orthorhombic GeS(100) grown on orthorhombic BiF₃(100)
functional: r²SCAN+rVV10 with HSE06 band edges
remark: this method missed its lab check
conduction band lineup (GeS measured from BiF₃): -0.72 eV

Sr2MgOsO6 in I4/m
functional: DFT (r2SCAN)
spin wave stiffness parameter Dsw: 168 meV Å²
exchange stiffness constant Aex: 1.1 pJ/m